{"formula": "substitutional W_Ni at the coincidence boundary between NiAl (110) and bcc Ta (110)", "case": "area per solute 0.70 nm², surface cell ratio 2:3, relative rotation 0°, residual Ta strain 0.1% / 0.1%", "xc": "PBEsol", "remark": "the same calculation in r2SCAN missed its lab check; an idealized interface, with no sites tried inside the Ta; the conductor would break within itself first", "Rice-Wang change in cleavage work per impurity atom (negative when embrittling), impurity left on the NiAl side of the cleaved interface [eV]": 0.85}
{"formula": "Ti in place of W at the WSi2(110) (tetragonal) / TaN(0001) (WC-type, Ta-terminated) coincidence interface", "case": "areal solute density 1/0.71 nm⁻², commensurate 4:9 surface cells, θ = 0.2°, ε(TaN) = 3.1%, 2.3%", "xc": "RPBE", "remark": "the same calculation in r2SCAN missed its lab check; an idealized interface, with no sites tried inside the TaN; the conductor would break within itself first", "Rice-Wang change in cleavage work per impurity atom (negative when embrittling), impurity left on the TaN side of the cleaved interface [eV]": 1.19}
{"formula": "interstitial H at the coincidence heterointerface joining Si-terminated NiSi2(111) to N-terminated TiN(111)", "case": "areal solute density 1/0.88 nm⁻², commensurate 7:12 surface cells, θ = 10.9°, ε(TiN) = -2.8%, -2.8%", "xc": "RPBE", "remark": "the same calculation in r2SCAN missed its lab check; an idealized interface, with no sites tried inside the TiN; the conductor would break within itself first; the fracture surfaces are metastable", "Rice-Wang change in cleavage work per impurity atom (negative when embrittling), impurity left on the TiN side of the cleaved interface [eV]": -1.27}
{"formula": "interfacial Mn at coincident Rh(111)/w-AlN(000-1) (N-terminated)", "case": "areal solute density 1/0.75 nm⁻², commensurate 4:3 surface cells, θ = 30°, ε(AlN) = -0.1%, -0.1%", "xc": "RPBE", "remark": "the same calculation in r2SCAN missed its lab check; an idealized interface, with no sites tried inside the AlN", "solute-induced change in the work of separation per solute atom in the Rice-Wang model, solute on the Rh side after fracture (negative = embrittling) [eV]": 0.33}
{"formula": "Si substituting for Cu at the coincidence interface of Al-terminated θ-CuAl2(001) with N-terminated WC-type TaN(0001)", "case": "one solute atom per 1.08 nm², matched at 3:15 surface cells, rotated by 15°, TaN strained by 0.1% and -3.7%", "xc": "r2SCAN", "remark": "this method missed its lab check; an idealized interface, with no sites tried inside the TaN; may depend strongly on the coverage; the conductor would break within itself first; the fracture surfaces are metastable", "Rice-Wang change in cleavage work per impurity atom (negative when embrittling), impurity left on the CuAl2 side of the cleaved interface [eV]": -0.21, "change in work of separation per unit area, solute on the CuAl2 fracture surface [J m⁻²]": -0.03}
{"formula": "grain-boundary H in bcc Ta, S3 (111)[1-10] symmetric tilt boundary", "case": "one segregated atom for every 0.76 nm² of boundary", "xc": "PBEsol", "remark": "only its sign in r2SCAN was checked against measurements", "Rice-Wang strengthening energy per solute atom (positive = strengthening, negative = embrittling), solute in its most stable site on either fracture surface [eV]": -0.38}
{"formula": "Co at the Mo/TaN coincidence phase boundary, (110) plane of Mo against the N-terminated (0001) plane of WC-type TaN", "case": "areal solute density 1/1.05 nm⁻², commensurate 15:14 surface cells, θ = 0.4°, ε(TaN) = 1.4%, -0.7%", "xc": "PBEsol", "remark": "the same calculation in r2SCAN missed its lab check; an idealized interface, with no sites tried inside the TaN; the fracture surfaces are metastable", "solute-induced change in the work of separation per solute atom in the Rice-Wang model, solute on the Mo side after fracture (negative = embrittling) [eV]": -0.61}
{"formula": "P substituting for Al at the Σ5 (210)[001] symmetric tilt grain boundary in CsCl-type RuAl", "case": "one solute atom per 1.19 nm²", "xc": "PBEsol", "remark": "not checked against measurements", "effect of solute on work of separation, per solute atom, Rice-Wang (positive = cohesion-enhancing, negative = embrittling), without solute rearrangement to other surface sites [eV]": 0.50}
{"formula": "Ni_Sc substitutional defect at the Σ3 (112)[1-10] symmetric tilt GB in Al3Sc (L1_2)", "case": "one segregated atom for every 1.64 nm² of boundary", "xc": "RPBE", "remark": "not checked against measurements; the cut leaves faces that lie above the crystal's plain ones", "effect of solute on work of separation, per solute atom, Rice-Wang (positive = cohesion-enhancing, negative = embrittling), without solute rearrangement to other surface sites [eV]": -0.33}
{"formula": "W at the Cu/TaN coincidence phase boundary, (111) plane of Cu against the Ta-terminated (0001) plane of WC-type TaN", "case": "areal solute density 1/0.66 nm⁻², commensurate 4:3 surface cells, θ = 30°, ε(TaN) = -0.6%, -0.6%", "xc": "RPBE", "remark": "the same calculation in r2SCAN missed its lab check; an idealized interface, with no sites tried inside the TaN; the conductor would break within itself first", "Rice-Wang change in cleavage work per impurity atom (negative when embrittling), impurity left on the TaN side of the cleaved interface [eV]": 0.58}
{"formula": "Ru substituting for Co at the Σ3 (112)[1-10] symmetric tilt grain boundary in fluorite CoSi2", "case": "one solute atom per 1.04 nm²", "xc": "PBEsol", "remark": "not checked against measurements; the fracture surfaces are metastable", "Rice-Wang strengthening energy per solute atom (positive = strengthening, negative = embrittling), solute in its most stable site on either fracture surface [eV]": 0.02}
{"formula": "grain-boundary Mo in bcc W, S3 (112)[1-10] symmetric tilt boundary", "case": "one segregated atom for every 0.74 nm² of boundary", "xc": "RPBE", "remark": "only its sign in r2SCAN was checked against measurements", "Rice-Wang strengthening energy per solute atom (positive = strengthening, negative = embrittling), solute in its most stable site on either fracture surface [eV]": -0.28}